{"compound": "In2Cu2Se3S", "space_group": "C2, monoclinic", "method": "r²SCAN", "n-type DOS effective mass [m_e]": 0.045, "effective density of states for electrons at room temperature [per cm³]": 2.4e+17, "energy of the next conduction band above the lowest one [eV]": 1.87, "m_h [m_e]": 0.88, "m*_DOS,h [m_e]": 1.5, "effective density of states in the valence band at room temperature [per cm³]": 4.7e+19}
{"compound": "SrAl2As2O7", "space_group": "R32", "method": "r²SCAN", "n-type DOS effective mass [m_e]": 4.6, "effective density of states for electrons at room temperature [per cm³]": 2.5e+20, "energy of the next conduction band above the lowest one [eV]": 0.80, "m_h [m_e]": 8.6, "m*_DOS,h [m_e]": 19, "effective density of states in the valence band at room temperature [per cm³]": 2e+21}
{"compound": "ZnSrO2", "space_group": "I-42d, tetragonal", "method": "r²SCAN", "n-type DOS effective mass [m_e]": 0.36, "effective density of states for electrons at room temperature [per cm³]": 5.4e+18, "energy of the next conduction band above the lowest one [eV]": 2.35, "m_h [m_e]": 1.7, "m*_DOS,h [m_e]": 1.9, "effective density of states in the valence band at room temperature [per cm³]": 6.4e+19}
{"compound": "Rb2U3SnS8", "space_group": "R3m", "method": "r2SCAN+rVV10", "n-type DOS effective mass [m_e]": 5.4, "effective density of states for electrons at room temperature [per cm³]": 3.1e+20, "gap to the next-higher conduction band in the same spin channel [eV]": 0.04, "separation between the spin-up and spin-down conduction band minima [eV]": 0.67, "m_h [m_e]": 11, "m*_DOS,h [m_e]": 7.7}
{"compound": "U2Rb3Ge2O11", "space_group": "P2_1/c, monoclinic", "method": "r2SCAN+U", "n-type DOS effective mass [m_e]": 22, "effective density of states for electrons at room temperature [per cm³]": 2.6e+21, "gap to the next-higher conduction band in the same spin channel [eV]": 0.00, "separation between the spin-up and spin-down conduction band minima [eV]": 0.01, "m*_DOS,h [m_e]": 24, "effective density of states in the valence band at room temperature [per cm³]": 2.9e+21}
{"compound": "WZrBaN4", "space_group": "P2_1/m, monoclinic", "method": "r²SCAN", "n-type DOS effective mass [m_e]": 2.3, "effective density of states for electrons at room temperature [per cm³]": 8.7e+19, "energy of the next conduction band above the lowest one [eV]": 0.10, "m_h [m_e]": 1.6, "m*_DOS,h [m_e]": 4.0, "effective density of states in the valence band at room temperature [per cm³]": 2e+20}
{"compound": "SmPr2K3Se6", "space_group": "C2/m, monoclinic", "method": "r2SCAN+rVV10", "n-type DOS effective mass [m_e]": 1.3, "effective density of states for electrons at room temperature [per cm³]": 3.9e+19, "energy of the next conduction band above the lowest one [eV]": 0.36, "m_h [m_e]": 0.75, "m*_DOS,h [m_e]": 1.4, "effective density of states in the valence band at room temperature [per cm³]": 4.1e+19}
{"compound": "RhK2Br5", "space_group": "Cmcm, orthorhombic", "method": "r2SCAN+rVV10", "n-type DOS effective mass [m_e]": 1.6, "effective density of states for electrons at room temperature [per cm³]": 5.3e+19, "energy of the next conduction band above the lowest one [eV]": 0.89, "m_h [m_e]": 4.2, "m*_DOS,h [m_e]": 8.7, "effective density of states in the valence band at room temperature [per cm³]": 6.5e+20}
{"compound": "AgSrSeF", "space_group": "P4/nmm, tetragonal", "method": "r²SCAN", "n-type DOS effective mass [m_e]": 0.31, "effective density of states for electrons at room temperature [per cm³]": 4.4e+18, "energy of the next conduction band above the lowest one [eV]": 2.03, "m_h [m_e]": 0.95, "m*_DOS,h [m_e]": 3.5, "effective density of states in the valence band at room temperature [per cm³]": 1.7e+20}
{"compound": "PbAgCsF6", "space_group": "P312, trigonal", "method": "r²SCAN", "n-type DOS effective mass [m_e]": 1.1, "effective density of states for electrons at room temperature [per cm³]": 2.8e+19, "energy of the next conduction band above the lowest one [eV]": 3.49, "m*_DOS,h [m_e]": 45, "effective density of states in the valence band at room temperature [per cm³]": 7.5e+21, "energy offset between the first and second valence bands [eV]": 0.00}
{"compound": "Pr2I6O18", "space_group": "P2_1/c, monoclinic", "method": "r²SCAN", "n-type DOS effective mass [m_e]": 5.4, "effective density of states for electrons at room temperature [per cm³]": 3.2e+20, "energy of the next conduction band above the lowest one [eV]": 0.00, "m_h [m_e]": 5.8, "m*_DOS,h [m_e]": 5.3, "effective density of states in the valence band at room temperature [per cm³]": 3.1e+20}
{"compound": "ScTmO2Se", "space_group": "P2_1/m, monoclinic", "method": "r²SCAN", "n-type DOS effective mass [m_e]": 1.4, "effective density of states for electrons at room temperature [per cm³]": 4.1e+19, "energy of the next conduction band above the lowest one [eV]": 0.00, "m_h [m_e]": 0.74, "m*_DOS,h [m_e]": 1.9, "effective density of states in the valence band at room temperature [per cm³]": 6.7e+19}
{"compound": "huntite-type DyAl3B4O12", "method": "r²SCAN", "n-type DOS effective mass [m_e]": 5.4, "effective density of states for electrons at room temperature [per cm³]": 3.2e+20, "energy of the next conduction band above the lowest one [eV]": 0.47, "m_h [m_e]": 39, "m*_DOS,h [m_e]": 27, "effective density of states in the valence band at room temperature [per cm³]": 3.6e+21}
{"compound": "CuBC4N4", "space_group": "P-43m, cubic", "method": "r²SCAN", "n-type DOS effective mass [m_e]": 12, "effective density of states for electrons at room temperature [per cm³]": 1.1e+21, "energy of the next conduction band above the lowest one [eV]": 0.00, "m_h [m_e]": 6.5, "m*_DOS,h [m_e]": 20, "effective density of states in the valence band at room temperature [per cm³]": 2.2e+21}
{"compound": "USc2Tl2S6", "space_group": "C2/m, monoclinic", "method": "r2SCAN+rVV10", "n-type DOS effective mass [m_e]": 4.9, "effective density of states for electrons at room temperature [per cm³]": 2.7e+20, "gap to the next-higher conduction band in the same spin channel [eV]": 0.23, "m_h [m_e]": 11, "m*_DOS,h [m_e]": 9.8, "effective density of states in the valence band at room temperature [per cm³]": 7.7e+20}
{"compound": "GaCeO3", "space_group": "Pnma, orthorhombic", "method": "r2SCAN+U", "n-type DOS effective mass [m_e]": 19, "effective density of states for electrons at room temperature [per cm³]": 2.1e+21, "gap to the next-higher conduction band in the same spin channel [eV]": 0.00, "separation between the spin-up and spin-down conduction band minima [eV]": 0.07, "m_h [m_e]": 19, "m*_DOS,h [m_e]": 8.1}